Calculated properties

gaseous ReBr; PBE0-D3(BJ) (remark: a ground state's spin is unsure); energy of the septet relative to the quintet -28.2 kJ/mol